* GaInCdSe2Te2 (C2, #5): HSE06 atomic volume 31.6 Å³/atom
* ZnAu2Ni (P4mm, #99): r2SCAN-L (remark: doubtful: it includes the strain energy of another functional's geometry) ΔEf -0.08 eV per atom
* SrCu2F6 (P-31m): PET-OMat-S (machine-learned potential) lowest q = 0 optical phonon frequency ν_opt (minus sign if imaginary) -219.2 cm-1
* Ta4Ti (R-3m, #166): r2SCAN D(E) averaged from about 0.2 eV below to about 0.2 eV above EF 1.476 states/eV per atom
* Ca4RbP2As (P4/mmm, #123): PBEsol me* 0.40 m_0
* Hg2Cd3S5 (R3m, #160), -3% uniaxial strain along [0001]: PBEsol lowest q = 0 optical phonon frequency ν_opt (minus sign if imaginary) 20.19 cm-1
* InNbMg2 (P4/mmm, #123): HSE06 (remark: without LO-TO splitting) maximum zone-center phonon frequency (no LO-TO splitting) 302 cm-1
* Cs2Mg2PAs (P4mm): r2SCAN ΔEf -0.81 eV per atom
* AgCdIrH6 (F-43m): N12 lowest q = 0 optical phonon frequency ν_opt (minus sign if imaginary) -327.2 cm-1, ⟨ε∞⟩ 6.224, n∞ (orientational average) 2.495, double refraction (ne − no) 0.000
* NaBrF2 (P63/mmc, #194), at 16 GPa: r2SCAN (remark: doubtful) ⟨ε∞⟩ 2.690, n∞ (orientational average) 1.640
* Pb2SrTl2Se4 (C2/m, #12), on the lattice of Cs2SrPb2Se4: r2SCAN calculated minimum direct band gap 1.728 eV
* C15b Laves phase SnCu4Mg: PBEsol D(E) averaged from about 0.2 eV below to about 0.2 eV above EF 0.151 states/eV per atom
* CaCdAgIn (F-43m): PBEsol C44 34.11 GPa, polycrystalline Poisson's ratio ν (Hill average) 0.348
* Sn2Hg3Cs2S8 (P-1, #2): PBEsol (remark: without LO-TO splitting) maximum zone-center phonon frequency (no LO-TO splitting) 345 cm-1
* zinc germanium dinitride (ZnGeN2) (R3m, #160): r2SCAN+D3(BJ) calculated band gap Eg 0.00 eV; vs experiment: ZnGeN2 (Pna21): band gap 3.3 eV (approximate value)
* LuYCs2S4 (P-3m1, #164): PET-MAD-S 1.6+D3(BJ) (machine-learned potential) (remark: without LO-TO splitting) maximum zone-center phonon frequency (no LO-TO splitting) 315 cm-1